First-principles data

1. P63/mmc CrSb(10-10) on Cmm2 V2MoO8(010): r2SCAN+rVV10 smallest cross-interface atomic separation 2.00 angstrom, interface dipole -0.957 eV